Simulation summary

1. Ti3TaOs5Ge (space group P21/m, No. 11): r2SCAN density ρ 15.24 g cm⁻³, energy above the lowest-energy combination of other phases 13 meV per atom, energy of cohesion 7.22 eV/atom, N(E_F) 0.36 per eV per atom
2. CuBe2BS4 (space group Pmn21): r2SCAN density ρ 3.21 g cm⁻³, energy above the lowest-energy combination of other phases 5 meV per atom, energy of cohesion 4.52 eV/atom
3. Mg2ZnBeTe4 (space group I-42m): r2SCAN density ρ 4.47 g cm⁻³, energy above the lowest-energy combination of other phases 39 meV per atom, energy of cohesion 2.97 eV/atom
4. Cs2In2SiP4 (space group Ibam, No. 72): r2SCAN+rVV10 density ρ 4.21 g cm⁻³, energy above the lowest-energy combination of other phases -1 meV per atom, energy of cohesion 3.39 eV/atom
5. bismuth monotelluride (space group C2/m, No. 12): r2SCAN density ρ 7.71 g cm⁻³, energy of cohesion 2.47 eV/atom, N(E_F) 0.123 per eV per atom [experiment: BiTe (tsumoite, P-3m1): density = 8.16 g/cm³ (natural mineral, directly measured)]
6. Cu2SnP (space group R-3m): r2SCAN density ρ 6.60 g cm⁻³, energy above the lowest-energy combination of other phases 185 meV per atom, energy of cohesion 3.52 eV/atom, N(E_F) 0.28 per eV per atom
7. NbBO4 (space group I41/amd): r2SCAN+rVV10 density ρ 5.26 g cm⁻³, energy above the lowest-energy combination of other phases -73 meV per atom, energy of cohesion 6.94 eV/atom [experiment: density = 5.27 g/cm³ (zircon type, X-ray density)]
8. PbLu15W7ReO48 (space group P1): r2SCANh density ρ 9.75 g cm⁻³, energy above the lowest-energy combination of other phases 22 meV per atom